Calculated properties

At the DFT (r2SCAN) level, the (100) surface of NbSn2 (I4/mmm) (9.1 Å thick film) shows a surface energy per unit area of 1.6 J m⁻².
According to hybrid DFT (HSE06), the (110) surface of Cs3CoH6 (Fm-3m) (6.2 Å film) has a theoretical VBM–CBM gap of 2.6 eV.
At the EAM (force field) level, the (110) surface of Au8Ag (I4/mmm) (18.3 Å film) shows a surface energy per unit area of 1.1 J m⁻².
At the DFT-LDA level, Mo2CoNiSi2 (R3m) shows a theoretical VBM–CBM gap of 0.0 eV.
According to SCAN+rVV10, neutral antisite molybdenum on the tantalum sublattice (Mo_Ta) in TaMo2Se2Te4 (P3m1) (36-site supercell) has a density of states within about 0.4 eV of the Fermi energy of 0.492 states/eV per atom.
At the MACE-MPA-0 (machine-learned potential) level, a manganese substitutional on copper (Mn_Cu) (next to 10 Cu and 2 Ti) in TiCu8 (I4/mmm) (1/24 substitution) shows a substitution energy of 0.2 eV.
At the rMGGAC level, the (10-11) surface of Ba2Au3 (R-3m) (12.2 Å thick film) shows a work function of 1.8 eV.
According to hybrid DFT (HSE06), ThIr2Ge2 (P4/nmm) has a density of states within about 0.4 eV of the Fermi energy of 0.384 states/eV per atom.
At the OFR2 level, Pb substituting for Sn (6-fold site) in Ir2PdSn4 (R-3m) (1 in 16) (remark: doubtful: it includes the strain energy of another functional's geometry) shows a substitution energy of 0.5 eV.
According to DFT (r2SCAN), a lead substitutional on indium (Pb_In) (site 2 of 2) in ordered MgIn0.8Ga0.2 (P4/mmm) (1/16 substitution) has a lattice constant a of 3.215 Å, a lattice constant c of 21.32 Å, an avg. dopant–NN distance (12 neighbors) of 3.210 Å and a ΔV/V (per-atom volumes) of 0.718 %.
According to HSE06+D3(BJ), HfNbS2Te2 (Cm) has a theoretical VBM–CBM gap of 0.0 eV.
According to DFT (PBEsol), a neutral vacant scandium site (Va_Sc) in MgSc2Au4Al (R-3m) (supercell size: 32 atoms, reference: pure elements) has a ΔEf of 2.7 eV.
At the rev-vdW-DF2 level, ordered Si0.5Ge0.5SbSe3 (R3) (remark: doubtful: the gap is so narrow that the bands may be inverted) shows a CBM effective mass of 0.12 mₑ.
At the hybrid DFT (HSE06) level, the (100) surface of ordered Ga0.2Al0.8N (I-4) (13.9 Å thick film) shows a theoretical VBM–CBM gap of 2.0 eV.
At the mBEEF level, ordered Nb3Te0.5Se0.5 (Pm-3) shows a formation energy per atom of -0.2 eV/atom.
According to hybrid DFT (HSE06), the (100) surface of SrCrMn2F8 (Cmmm) (3.5 Å thick film) (remark: not the ground state) has an ionization potential (IP) of 4.1 eV.
At the DFT (PBEsol) level, IrRhZnSi (F-43m) (remark: without LO-TO splitting) shows a highest Γ-point phonon frequency of 260 1/cm.
According to DFT (PBEsol), MoSi2O6 (C2/c) has a formation energy per atom of -2.4 eV/atom.
At the hybrid DFT (HSE06) level, the (010) surface of SnSi3CGe3 (Amm2) (8.2 Å thick film) (remark: doubtful: it includes the strain energy of another functional's geometry) shows a surface energy per unit area of 0.4 J m⁻².
According to DFT (r2SCAN), an aluminum substitutional on boron (Al_B) in CuBSSe (I212121) (1/10 substitution) has a substitution energy of -1.7 eV.
At the r2SCAN+rVV10+SOC level, neutral nitrogen in an interstitial position (N_i) in Rh4Cu5 (I4/mmm) (supercell of 27 atoms, under rhodium-rich conditions) shows a ΔEf of 1.1 eV.
At the DFT (r2SCAN) level, the (100) surface of TaNb8 (I4/mmm) (4.9 Å film) (remark: doubtful) shows a density of states within about 0.2 eV of the Fermi energy of 0.745 states/eV per atom.
According to DFT (PBEsol), an arsenic substitutional on silicon (As_Si) (site 3 of 4) in Pt3Ni3Ge2Si4 (Pmm2) (1/16 substitution) has a substitution energy of 1.0 eV.
According to r2SCAN+SOC, the (100) surface of NbWMo3 (I4mm) (11.1 Å film) has a density of states within about 0.2 eV of the Fermi energy of 0.836 states/eV per atom.